Simulation summary

According to DFT (r2SCAN), a Ga atom (with a share of the trapped electrons; neighbours O at 1.92, 1.93, 1.93 and 1.98 Å; nearest metal Ga at 2.78 Å; 1.87 Å from the defect) at an O vacancy (charge 0; the missing O was bonded to 1 In, 1 Ga and 2 Zn; nearest metals Zn at 1.8 Å, Ga at 1.9 Å, In at 2.0 Å, Zn at 2.5 Å and Zn at 3.7 Å) in a-InGaZnO4 (cooling rate 270 K/ps) (remark: a learned potential made the glass) has an increase in s-electron count within the atomic sphere relative to the same atom without the defect of 0.05. At the hybrid DFT (HSE06) level, Nb on Mo's site beside N on S's site in free-standing monolayer 2H-MoS2 (remark: such sites, shapes and spins missed their lab check) shows a d(Nb–N) to the nearest neighbour at q = 0 of 1.99 angstrom, a Bader charge of Nb for the defect in charge state 0 of 1.84 e, a d(N–Mo) to the nearest neighbour at q = 0 of 1.97 angstrom, a Bader charge of N for the defect in charge state 0 of -1.18 e, a total magnetic moment (spin only) in charge state -1 of 1 μ_B and a d(Nb–N) to the nearest neighbour at q = -1 of 2.02 angstrom. According to r2SCAN on HSE06 geometries, a complex of carbon in an interstitial position and oxygen in an interstitial position in diamond cubic Si (space group Fd-3m) (charge +1, spin 1/2, about Cs symmetry) (remark: sensitive to the k-mesh) has a net unpaired spin on all carbon atoms combined of 0.51 electrons, a net unpaired spin on all oxygen atoms combined of 0.00 electrons and a net unpaired spin on all silicon atoms combined of 0.49 electrons. According to LC-ωPBE-D3(BJ)/SMD//B3LYP-D4, the oxidative attack of HO2⁻ on the Si–Si bond of the SiH(SiH3)(OH)–SiH3 cluster model of Si in water (3 further explicit waters, etchant at 1 mol/L, multistep oxidation) (remark: this method missed its lab check; the change with temperature is unreliable) has a log10 of the Eyring rate constant per bond (s⁻¹) at 80 °C and 1 M etchant of 5.0.